DFT results

thermal ALD of WSi2 on Si-terminated tetragonal WSi2(112) from WO2Cl2, then SiH3N(CH3)2 (doses: 10 Pa for 2 s then 100 Pa for 10 s, with 5 s purges) was studied in a mean-field microkinetic model on r2SCAN+rVV10//rev-vdW-DF2 (worse than guessing on published processes) (remark: this model missed its lab check; some by-products' volatility is assumed; saturation is unsure, as dense layers rebuild the surface; no growth of WSi2, with solid SiO2 favoured; that may be false, as this functional puts deposition too far uphill), where its net Si growth per cycle (100 °C) equals 0.00 atoms/nm², its net W growth per cycle (100 °C) equals 0.00 atoms/nm², its net Si growth per cycle (400 °C) equals 0.00 atoms/nm² and its net W growth per cycle (400 °C) equals 0.00 atoms/nm².